Calculations on ZnMnGa4Se8 in C2 with r2SCAN+rVV10 and PBEsol+U yield a low-frequency dielectric constant of 10.5. Calculations on tetragonal zinc dibromide in I4₁/acd with r2SCAN and r2SCAN+rVV10 yield a low-frequency dielectric constant of 5.1. Calculations on LaNiBi in F-43m with r2SCAN yield a low-frequency dielectric constant of 24.1. With r2SCAN+rVV10 and HSE06, we obtain for orthorhombic CsFe₂Se₃ in Cmcm a low-frequency dielectric constant of 8.4. With r2SCAN, we obtain for KCdZn2(BO3)2F in P-31c a low-frequency dielectric constant of 7.6. With r2SCAN and r2SCAN+rVV10, we obtain for LaSiTe3 in P21/c a low-frequency dielectric constant of 15.4. Calculations on orthorhombic SrNiC₂ in Amm2 with r2SCAN yield a low-frequency dielectric constant of 16.1. Calculations on rhombohedral platinum(IV) selenide in R3̄m with r2SCAN and r2SCAN+rVV10 yield a low-frequency dielectric constant of 15.1. With r2SCAN+U and HSE06, we obtain for tetragonal GaCrWO₆ in P4₂nm a low-frequency dielectric constant of 21.2. With r2SCAN+U and HSE06, we obtain for tetragonal Ba₂CrWO₆ in I4/mmm a low-frequency dielectric constant of 24.1. Calculations on Sr2Bi2Te5 in P-3m1 with r2SCAN and r2SCAN+rVV10 yield a low-frequency dielectric constant of 32.1. With r2SCAN, we obtain for zircon-type LuVO4 in I41/amd a low-frequency dielectric constant of 11.6. Calculations on tetragonal Ca₄ZnCoSi₄O₁₄ in P4̄ with r2SCAN+U and HSE06 yield a low-frequency dielectric constant of 11.0. Calculations on monoclinic SrMn₃(P₂O₇)₂ in P2₁/c with r2SCAN+U and HSE06 yield a low-frequency dielectric constant of 7.9. Calculations on stibivanite (VSb₂O₅) in C2/c with r2SCAN+U and HSE06 yield a low-frequency dielectric constant of 10.3. With r2SCAN, we obtain for monoclinic potassium bisulfide in P2₁/m a low-frequency dielectric constant of 5.8. With r2SCAN, we obtain for orthorhombic Sr₅Zr₃F₂₂ in P2₁2₁2 a low-frequency dielectric constant of 10.4. Calculations on orthorhombic cobalt monogermanide in Pnma with r2SCAN+U and PBEsol+U yield a low-frequency dielectric constant of 44.6. With r2SCAN, we obtain for tetragonal CdBeO₂ in I4̄2d a low-frequency dielectric constant of 11.5. Calculations on Cu2WSe4 in P-42m with r2SCAN and r2SCAN+rVV10 yield a low-frequency dielectric constant of 7.0. With r2SCAN, we obtain for Ba(BF4)2 in R-3m a low-frequency dielectric constant of 6.4. With r2SCAN+U and HSE06, we obtain for O3-lithium chromite a low-frequency dielectric constant of 13.0. With r2SCAN+U and HSE06, we obtain for Y4MgMn3O12 in P-1 a low-frequency dielectric constant of 17.5. Calculations on Mn(H2SO4)2(HSO4)2 in P21/c with r2SCAN+U+rVV10 and HSE06 yield a low-frequency dielectric constant of 5.2. Calculations on orthorhombic AgCrZrS₄ in Imma with r2SCAN and PBEsol+U yield a low-frequency dielectric constant of 29.3. Calculations on orthorhombic indium orthovanadate with r2SCAN yield a low-frequency dielectric constant of 8.9. Calculations on NiRhTeO6 in P42nm with PBEsol+U yield a low-frequency dielectric constant of 18.4. With r2SCAN, we obtain for rhombohedral SrHf(BO₃)₂ in R3̄ a low-frequency dielectric constant of 10.8. With r2SCAN and r2SCAN+rVV10, we obtain for cubic ordered Hg₀.₁₂₅Cd₀.₈₇₅Te in F4̄3m a low-frequency dielectric constant of 11.7. Calculations on zinc-blende MnSe in F-43m with r2SCAN and HSE06 yield a low-frequency dielectric constant of 7.8. Experiment gives MnSe (α, Fm-3m) a static permittivity of 22.6 (infrared reflectivity dispersion analysis). With PBEsol+U, we obtain for monoclinic Ag₅Co₂F₁₂ in C2/m a low-frequency dielectric constant of 8.0. With r2SCAN and HSE06, we obtain for rhombohedral chromium(III) carbodiimide in R3̄c a low-frequency dielectric constant of 9.9.